According to r²SCAN, ScFeC2 [Amm2] (+1.6% biaxial strain in the (001) plane) has a near-Fermi-level density of states (DOS, window half-width ≈ 0.2 eV) of 0.467 states/eV per atom, a mean magnitude of the group velocity on the Fermi surface of 2.629 10⁵ m/s, a spin polarisation in the vicinity of the Fermi level of -48.61 % and a largest local magnetic moment (spin contribution) of 1.717 Bohr magnetons.

At the GGA-PBEsol level, CePdAs₂ [P4/nmm] shows a near-Fermi-level density of states (DOS, window half-width ≈ 0.2 eV) of 0.927 states/eV per atom.

At the SevenNet-l3i5 (machine-learned potential) level, Cu₂HgSnS₄ [Aem2] shows a heat of formation of -0.2 eV per atom.

According to r²SCAN, MgCdZn₅O₇ [R3m] (pressure: 5 GPa) has a unit cell dimension a of 3.222 Å, a c-axis lattice parameter of 56.18 Å, a density ρ of 5.677 g/cc, a mean nearest-neighbour distance of 1.959 Å, a minimum distance from Cd to its nearest neighbors of 2.138 Å and a longest Cd–neighbour distance in the first coordination sphere of 2.180 Å.

According to r²SCAN, Be₂Si₂P₃As [C2] has a heat of formation of -0.4 eV per atom.

According to r²SCAN, rock-salt TiC [Fm3̄m] (uniaxial strain ε = +1% along [110]) has a density ρ of 4.861 g/cc, a mean nearest-neighbour distance of 2.162 Å, a minimum distance from C to its nearest neighbors of 2.162 Å, a longest C–neighbour distance in the first coordination sphere of 2.175 Å and a mean strain normal to the load axis of -0.212 %. Measurements on unstrained TiC (cubic, Fm-3m) find a density of 4.92 g/cm³ (theoretical).

At the PBE0 level, Na₃CrCl₆ [P3̄1c] shows a calculated band-gap energy of 5.1 eV.

At the HSE06 level, Mg₃PbSe₂Te₂ [Fmm2] shows a me* of 0.53 m0.

At the optPBE-vdW level, Cd₄ZnSe₃STe [C2] (C2 configuration, 40% heteroatomic pairs) (remark: doubtful: it includes the strain energy of another functional's geometry) shows an energy relative to the Imm2 ordering with 40% unlike pairs of -0.448 meV per atom.

At the OFR2 level, Co₂AlSi [Fm3̄m] (AFM, alternating (001) planes) shows an average volume per atom of 11 Å^3/atom.

According to HSE06+D3, CuGaP₂Se₆ [P3̄1c] has a density ρ of 4.875 g/cc, a mean nearest-neighbour distance of 2.279 Å, a unit cell dimension a of 6.242 Å, a c-axis lattice parameter of 13.51 Å and an average nearest-neighbor distance at the 6-coordinate Cu site of 2.693 Å.

According to r²SCAN, MgZnSSe [P2/m] has a unit cell dimension a of 6.454 Å, a lattice parameter b of 3.720 Å, a c-axis lattice parameter of 6.461 Å, a density ρ of 4.560 g/cc, a mean nearest-neighbour distance of 2.608 Å and an angle β between the conventional lattice vectors a and c of 109.6 °.